Simulation summary

- Cd2Nb2O7 (Fd-3m), compare: mixture: LDA against the same mixture relaxed again formation energy with respect to competing phases (LDA) 17 meV per atom
- Heusler ScNi2Al, compare: mixture: LDA against the same mixture relaxed again formation energy with respect to competing phases (LDA) -10 meV per atom